Calculated properties

Within r2SCAN, AlAg6Sb (P4/mmm, #123) is found to have a permittivity at 633 nm (ε1) of -13 and a permittivity at 633 nm (ε2) of 12.
NbZr2HfO (P4/mmm, #123) was studied in r2SCAN, where its permittivity at 633 nm (ε1) equals -4.7 and its permittivity at 633 nm (ε2) equals 24.
RuZrB4 (Pbam, #55) was studied in r2SCAN, where its permittivity at 633 nm (ε1) equals 4.3 and its permittivity at 633 nm (ε2) equals 20.
Within r2SCAN, V2ThSi2C (P4/mmm, #123) is found to have a permittivity at 633 nm (ε1) of 4.1 and a permittivity at 633 nm (ε2) of 15.
PtCoV6 (Pm-3, #200) was studied in r2SCAN, where its permittivity at 633 nm (ε1) equals -14 and its permittivity at 633 nm (ε2) equals 43.
Within r2SCAN, BiRh3Te (Pmc21, #26) is found to have a permittivity at 633 nm (ε1) of -1.1 and a permittivity at 633 nm (ε2) of 26.
cubic Laves phase Rh2Y was studied in r2SCAN, where its permittivity at 633 nm (ε1) equals -13 and its permittivity at 633 nm (ε2) equals 25.
ZnRh2Fe (P4/mmm, #123) was studied in r2SCAN, where its permittivity at 633 nm (ε1) equals 7.3 and its permittivity at 633 nm (ε2) equals 26.
PtMo4Nb5 (P4/mmm, #123) was studied in r2SCAN, where its permittivity at 633 nm (ε1) equals -8.7 and its permittivity at 633 nm (ε2) equals 29.
Within r2SCAN, WAs2 (C2/m) is found to have a permittivity at 633 nm (ε1) of 16 and a permittivity at 633 nm (ε2) of 16.
Within r2SCAN, IrMg2Sr (Cmcm, #63) is found to have a permittivity at 633 nm (ε1) of -5.1 and a permittivity at 633 nm (ε2) of 16.
Within r2SCAN, TaNi12Si3 (P4/mmm) is found to have a permittivity at 633 nm (ε1) of -8.8 and a permittivity at 633 nm (ε2) of 34.